{"formula": "α-tin monoxide", "sg": "P4/nmm", "case": "uniaxial strain ε = -2% along [110]", "xc": "HSE06+D3(BJ)", "calculated VBM–CBM gap [eV]": 0.00, "lab value": "unstrained SnO (P4/nmm): band gap = 0.7 eV"}
{"formula": "CaAl2Se4", "sg": "I422", "xc": "PET-OMat-S+D3(BJ) (machine-learned potential)", "lowest zone-center optical phonon frequency (negative if imaginary) [cm-1]": 57.91, "orientation-averaged phonon thermal conductivity at 300 K [W m⁻¹ K⁻¹]": 2.129, "phonon thermal conductivity perpendicular to the c-axis at 300 K [W m⁻¹ K⁻¹]": 1.320, "lattice contribution to the c-axis thermal conductivity at 300 K [W m⁻¹ K⁻¹]": 3.745, "isotopically pure lattice thermal conductivity κ_pure at 300 K, averaged over x, y and z [W m⁻¹ K⁻¹]": 2.156}
{"formula": "RbMgTlF4", "sg": "I4mm", "case": "+2.4% biaxial strain in the (001) plane", "xc": "DFT (PBEsol)", "calculated VBM–CBM gap [eV]": 4.27}
{"formula": "MgYGaO4", "sg": "Imma", "xc": "DFT (PBEsol)", "lowest zone-center optical phonon frequency (negative if imaginary) [cm-1]": 66.94, "average high-frequency dielectric constant": 3.973, "orientation-averaged phonon thermal conductivity at 300 K [W m⁻¹ K⁻¹]": 6.933, "isotopically pure lattice thermal conductivity κ_pure at 300 K, averaged over x, y and z [W m⁻¹ K⁻¹]": 6.953, "static refractive index n(0) averaged over directions": 1.993}
{"formula": "HfMoS3Te", "sg": "P3m1", "xc": "rVV10", "remark": "without LO-TO splitting", "maximum zone-center phonon frequency (no LO-TO splitting) [cm-1]": 369}
{"formula": "Sr2Pd2Ag", "sg": "Immm", "case": "sheared by +1.5% between the [010] and [100] axes", "xc": "HSE06 hybrid DFT", "density of states within about 0.2 eV of the Fermi energy [states/eV per atom]": 0.270, "elastic strain energy [meV/atom]": 0.587, "shear stress [GPa]": 0.502}
{"formula": "TiSiO4 (titanium orthosilicate)", "sg": "I4_1/a", "xc": "DFT (PBEsol)", "mean atomic volume [Å³ per atom]": 8.8}
{"formula": "LaPdGa2Si", "sg": "I4mm", "xc": "PET-MAD-S 1.6 (machine-learned potential)", "ΔHf [eV per atom]": -0.81}
{"formula": "CuGa3Bi2Te2", "sg": "P-4m2", "xc": "r2SCAN meta-GGA", "ΔHf [eV per atom]": -0.16}
{"formula": "Mg2Pd", "sg": "I4/mmm", "case": "constrained to the Ti2Pd lattice", "xc": "HSE06 hybrid DFT", "calculated VBM–CBM gap [eV]": 0.00}
{"formula": "CoPdNi4", "sg": "F-43m", "xc": "MACE-MPA-0 (machine-learned potential)", "compression modulus [GPa]": 198}
{"formula": "RaMg2S3", "sg": "Immm", "xc": "revM06", "calculated VBM–CBM gap [eV]": 4.56}